DFT results

Within GGA-PBEsol, ZrHfPd2 (Cmmm) is found to have a density of states within about 0.4 eV of the Fermi energy of 0.920 states/eV per atom, a Voigt–Reuss–Hill shear modulus of 30.50 GPa, a polycrystalline Young's modulus (Hill) of 85.68 GPa, a ν (Hill average) of 0.404, a polycrystalline longitudinal sound velocity of 4.127 km s⁻¹ and an isotropic aggregate V_S of 1.653 km s⁻¹.
The (010) surface of HfNb₂MoC₄ (hafnium niobium molybdenum carbide) (C2/m, monoclinic) (t_film = 6.3 Å) was studied in r²SCAN, where its ⟨d_NN⟩ equals 2.085 Å, its extent of the slab's atomic coordinates along the surface normal equals 4.739 Å and its shortest interatomic distance equals 2.015 Å.
Within PET-OMat-S (machine-learned potential), Cd at the Pd position (CdPd) in L12 TiPd₃ (Pm3̄m, cubic) (1 out of 24) is found to have an energy of substitution of 1.2 eV.
Within GGA-PBEsol, Fe substituting for Si in chalcopyrite MgSiAs2 (I-42d) (1 in 8) (remark: doubtful: the cell isn't fully relaxed) is found to have an energy of substitution of 1.9 eV.
Within SG4, Ca1 Cl1 Cs2 I3 (Immm, orthorhombic) is found to have a m_e* of 0.34 mₑ.
Cu at the Ca position (CuCa) in scheelite-type calcium molybdate (I4₁/a, tetragonal) (1 out of 4) was studied in PBEsol+SOC, where its total magnetization of the cell equals 0.997 Bohr magnetons, its largest atomic spin magnetic moment equals 0.584 Bohr magnetons and its largest magnitude of the atomic orbital moment μ_L equals 0.079 Bohr magnetons.
Within r²SCAN+rVV10, CaNi3PdGa6 (Amm2) (remark: doubtful: it includes the strain energy of another functional's geometry) is found to have a ΔE_f of -0.5 eV/atom.
The (001) surface of HfCoAl2 (Cmcm) (9.9 Å film) was studied in DFT-LDA, where its density of states within about 0.2 eV of the Fermi energy equals 0.526 states/eV per atom.
A sheet of ordered GaTe₀.₅S₀.₅ was studied in MS-PBEl (remark: doubtful), where its VBM depth below vacuum equals 4.8 eV.
The neutral O interstitial (Oᵢ) in RbK₄CuSb₂ (rubidium potassium copper antimonide) (R3̄m, rhombohedral) (32 atoms per supercell) was studied in DD-RSH-CAM, where its calculated maximum bandgap in the neighbourhood of the Fermi energy equals 1.721 eV and its calculated gap between the highest occupied and lowest unoccupied levels equals 1.721 eV.
intermetallic LaScZn₄ (F4̄3m, cubic) was studied in DFT-LDA, where its density of states within about 0.4 eV of the Fermi energy equals 0.724 states/eV per atom.
Re at the Mg position (ReMg) in post-perovskite magnesium metasilicate (Re doping level: 16.7%) was studied in DD-PBE0 (remark: doubtful), where its calculated maximum bandgap in the neighbourhood of the Fermi energy equals 3.711 eV. Measurements on undoped MgSiO3 (enstatite, Pbca) find a band gap of 8.8 eV (300 K, normal-incidence specular reflectance).
Within HSE, Ag at the Mo position (AgMo) in Cr3Si-type Mo₃Al (1 out of 24) is found to have an energy of substitution of 3.0 eV.
Within GGA-PBEsol, Si at the In position (SiIn) (6-fold site) in intermetallic Ni₃AgIn₂ (P6̄m2, hexagonal) (1 out of 12) is found to have a density of states within about 0.4 eV of the Fermi energy of 0.712 states/eV per atom.
Within HISS, the (100) surface of Hf₃NiGe₂ (hafnium nickel germanide) (Pnma, orthorhombic) (t_film = 10.6 Å) (remark: doubtful: it includes the strain energy of another functional's geometry) is found to have a surface energy σ of 2.0 J/m².
Within r²SCAN+SOC, BaPd2Ga (R-3m) is found to have a density of states within about 0.2 eV of the Fermi energy of 0.454 states/eV per atom and a Fermi-surface average of v_F of 5.296 10⁵ m/s.
Within MS0, Bi at the Mg position (BiMg) (4-fold site) in RbMg₄Sb₃ (rubidium magnesium antimonide) (R3̄m, rhombohedral) (1 out of 16) is found to have a total magnetization of the cell of 0.998 Bohr magnetons and a largest atomic spin magnetic moment of 0.166 Bohr magnetons.
The (010) surface of Na₅InO₄ (sodium indium oxide) (Pmmn, orthorhombic) (t_film = 11.4 Å) was studied in HSE, where its VBM depth below vacuum equals 4.4 eV.
Within r²SCAN, the (112̄0) surface of intermetallic CaPtZn₂ (R3m, rhombohedral) (t_film = 8.7 Å) is found to have a work function of 3.6 eV.
Within sX-LDA, the (112̄0) surface of Mg1 Pb2 S1 Se2 (P3m1, trigonal) (t_film = 4.1 Å) is found to have a calculated energy band gap of 2.5 eV.
Within GW (G0W0 from r²SCAN), CsInBr₂ (cesium indium bromide) (C2/c, monoclinic) is found to have a calculated maximum bandgap in the neighbourhood of the Fermi energy of 3.998 eV and a calculated gap between the highest occupied and lowest unoccupied levels of 3.998 eV.
Within r²SCAN, the neutral As self-interstitial (Asᵢ) in As1 Ba1 O6 V1 (P312, trigonal) (27-atom simulation cell, with respect to the elemental phases) is found to have a defect formation energy of 1.8 eV.
Re at the Mg position (ReMg) in rock-salt magnesium selenide (1 out of 16) was studied in r²SCAN, where its unit-cell edge length a equals 5.442 Å, its mean distance between the dopant and its 6 nearest neighbours equals 2.619 Å and its relative change in mean atomic volume equals -1.177 %.
A neutral B-on-C antisite (BC) in B1 C1 Co1 La1 (P4/nmm, tetragonal) (32 atoms per supercell) was studied in r²SCAN, where its average outward breathing displacement of the defect's nearest neighbours equals 1.336 Å and its maximum host-atom displacement Δr_max equals 1.336 Å.
Within rev-vdW-DF2, a sheet of As1 B2 N1 (C2, monoclinic) (1-layer) is found to have an electron affinity of 4.2 eV.
MnPtS4 (P2/m) was studied in r²SCAN+rVV10, where its average volume per atom equals 19 Å³/atom.
The (001) surface of W6Ag (C2/m) (10.5 Å film) was studied in r²SCAN, where its surface energy σ equals 4.3 J/m².
A neutral S vacancy (site 2 of 2) in Cd2SSe (Pmm2) (24-atom cell) was studied in GGA-PBEsol, where its average outward breathing displacement of the defect's nearest neighbours equals -0.223 Å and its maximum host-atom displacement Δr_max equals 0.615 Å.
Be3 Cd1 Se3 Te3 Zn2 (P31m, trigonal) was studied in HSE (remark: doubtful: it includes the strain energy of another functional's geometry), where its energy of mixing ΔE_mix (reference states: BeCdSeTe and BeZnSeTe, both in space group P3m1) equals -2.214 meV atom⁻¹.
Within r²SCAN, Zn at the Ca position (ZnCa) in β-calcium nitride (1 out of 18) is found to have an energy of substitution of 1.5 eV.
A neutral Cu-on-Ge antisite (CuGe) in Cu1 F6 Ge1 (P1̄, triclinic) (32 atoms per supercell) was studied in r²SCAN (remark: doubtful), where its total magnetization of the cell equals 7 Bohr magnetons.
Within HSE, the (100) surface of intermetallic FePtNi₂ (I4/mmm, tetragonal) (t_film = 5.5 Å) (remark: doubtful: the cells may be in different spin or electronic states, so their differences needn't come from the stated change) is found to have a density of states within about 0.2 eV of the Fermi energy of 0.283 states/eV per atom, a spin polarization near the Fermi level of -4.42 % and a largest atomic spin magnetic moment of 3.619 Bohr magnetons.